Computed values

compound & symmetry & system & functional & remark & added thermal resistivity at 300 K [m K/kW] \\
\hline
β-Si3N4 & P63/m & Cd on Si's site, charge -2, no free-carrier scattering, 1e20 defects/cm³, averaged over directions & PBEsol (partly with r2SCAN force constants) + T-matrix and Boltzmann transport & the same calculation in r2SCAN missed its lab check on dopants that give free carriers; the defect's scattering is probably a little low; this method makes the pure crystal's conductivity far too high & 16 \\